{"compound": "thermal atomic layer deposition of Ir by sequential exposure of Ir(111) to (η⁵-C₅H₄Et)Ir(η⁴-1,3-C₆H₈) and HCOOH", "system": "doses: 10 Pa for 2 s then 100 Pa for 10 s, with 5 s purges, chd: 1,3-cyclohexadiene", "method": "a mean-field microkinetic model on optB88-vdW//rev-vdW-DF2 (worse than guessing on published processes)", "remark": "this model missed its lab check; the model has no sink for the precursor's carbon, so any that stays limits growth; no growth of Ir, with solid C favoured; that may be false, as this functional puts deposition too far uphill", "net Ir growth per cycle (200 °C) [atoms/nm²]": 0.00, "net Ir growth per cycle (300 °C) [atoms/nm²]": 0.00}
{"compound": "thermal ALD of IrSi on Si-terminated IrSi(011) (axes b < a < c) from Ir(Me-amd)(CO)2, then SiH4, then H2", "system": "doses: 10 Pa for 2 s then 100 Pa for 10 s then 100 Pa for 10 s, with 5 s purges, Me-amd: N,N'-dimethylacetamidinate", "method": "a mean-field microkinetic model on optB88-vdW//rev-vdW-DF2 (worse than guessing on published processes)", "remark": "this model missed its lab check; growth from the precursor alone may be false; the precursor already loosens a ligand as it lands; the model has no sink for the precursor's carbon, so any that stays limits growth; unlimited, CVD-like growth from an endless supply of gas, off the film's composition, with solid C favoured", "net Ir growth per cycle (400 °C) [atoms/nm²]": 13000, "net Si growth per cycle (400 °C) [atoms/nm²]": 22000}